First-principles data

With DFT-PBEsol, we obtain for a neutral H interstitial in Cd6SnO8 (Fm-3m) (30-atom cell) a calculated energy gap between occupied and unoccupied states of 0.000 eV. Calculations on Ir on the Nb site in monoclinic AlNbO4 (25% Ir doping) with rVV10 yield a calculated energy gap between occupied and unoccupied states of 0.472 eV. With AM05, we obtain for S on the Se site (site 4 of 4) in monoclinic PbSe2Sn (#10) (on 1 of 16 sublattice sites) a calculated energy gap between occupied and unoccupied states of 0.000 eV. Calculations on Ge substituting for Sn in SrSn2As2 (R-3m) (1 in 14) with DFT (r2SCAN) yield a calculated energy gap between occupied and unoccupied states of 0.175 eV. With DFT (LDA), we obtain for Al on the Si site in trigonal Ge2Si (#157) (on 1 of 12 sublattice sites) a calculated energy gap between occupied and unoccupied states of 0.000 eV. With DFT (LDA), we obtain for a neutral As vacancy defect (site 4 of 4) in orthorhombic As4Ga7P3 (#44) (28 atoms per supercell) a calculated energy gap between occupied and unoccupied states of 0.000 eV. With optB88-vdW, we obtain for the neutral Al self-interstitial in rhombohedral Al7As3P2Sb2 (#160) (56 atoms per supercell) a calculated energy gap between occupied and unoccupied states of 0.000 eV. Calculations on neutral antisite B on the P sublattice (site 6 of 6) in triclinic Al3B2InP6 (#1) (24 atoms per supercell) with DFT (LDA) yield a calculated energy gap between occupied and unoccupied states of 0.000 eV. Calculations on a neutral Zr vacancy defect (5-fold site) in monoclinic N2OZr2 (#12) (30 atoms per supercell) with DD-r²SCANH yield a calculated energy gap between occupied and unoccupied states of 1.568 eV, a total magnetic moment per cell of 2 μB and a max. atomic spin moment m_s of 0.486 μB. Calculations on a neutral Fr-on-Rb antisite in FrRbSb3 (Fmmm) (30-atom cell) with DFT-PBEsol (remark: doubtful: it relaxed to a cell whose proportions differ from the given one's by over 8%) yield a calculated energy gap between occupied and unoccupied states of 0.000 eV. With hybrid DFT (HSE06), we obtain for Ru on the vanadium site in palmierite-type Ba3O8V2 (on 1 of 8 sublattice sites) a calculated energy gap between occupied and unoccupied states of 1.799 eV, a total magnetic moment per cell of 1 μB and a max. atomic spin moment m_s of 0.632 μB. With GW (G0W0 from r²SCAN), we obtain for Hg on the Cu site in 2H-CuO2Sc (#194) (on 1 of 8 sublattice sites) a calculated energy gap between occupied and unoccupied states of 0.968 eV. With hybrid DFT (HSE06), we obtain for rhombohedral Ga40GeMo8 (#148) a calculated energy gap between occupied and unoccupied states of 0.000 eV. Calculations on Rb on the Cs site in tetragonal CsF8Re (#129) (on 1 of 4 sublattice sites) with DFT-PBEsol yield a calculated energy gap between occupied and unoccupied states of 1.931 eV. Calculations on Se on the Sb site (site 1 of 3) in triclinic As4Ga7Sb3 (#1) (on 1 of 6 sublattice sites) with DFT-PBEsol yield a calculated energy gap between occupied and unoccupied states of 0.000 eV. Calculations on Zr substituting for Sc (site 1 of 3) in ScAlN2 (P4mm) (1 in 12) with hybrid DFT (HSE06) yield a calculated energy gap between occupied and unoccupied states of 0.000 eV. Calculations on a neutral P vacancy defect (site 2 of 3) in rhombohedral In8P3Sb5 (#160) (48 atoms per supercell) with DFT-PBEsol (remark: doubtful: it relaxed to a cell whose proportions differ from the given one's by over 8%) yield a calculated energy gap between occupied and unoccupied states of 0.000 eV. With DFT-PBEsol, we obtain for Mg on the In site (site 2 of 5) in monoclinic GaIn5P4Sb2 (#8) (on 1 of 15 sublattice sites) a calculated energy gap between occupied and unoccupied states of 0.000 eV. With DFT-PBEsol, we obtain for Co substituting for Si in hexagonal WSi2 (P6222) (1 in 18) a calculated energy gap between occupied and unoccupied states of 0.000 eV. With rVV10, we obtain for Bi on the Te site (5-fold site) in beta-ITe (#12) (on 1 of 12 sublattice sites) a calculated energy gap between occupied and unoccupied states of 0.062 eV. With BEEF-vdW, we obtain for P on the Ge site (site 1 of 5) in rhombohedral Ge13Si (#146) (3.85% P doping) a calculated energy gap between occupied and unoccupied states of 0.000 eV. Calculations on a neutral As vacancy defect (site 4 of 6) in triclinic Al2As3In (#1) (24 atoms per supercell) with DFT (r2SCAN) yield a calculated energy gap between occupied and unoccupied states of 0.000 eV. With DFT-PBEsol, we obtain for Al on the Cd site (site 2 of 2) in triclinic Cd2Hg4MgTe7 (#1) (on 1 of 4 sublattice sites) a calculated energy gap between occupied and unoccupied states of 0.000 eV. With DFT-PBEsol, we obtain for a neutral S vacancy (site 2 of 3) in Zn6S3Se2Te (P3m1) (36-atom cell) a calculated energy gap between occupied and unoccupied states of 0.129 eV.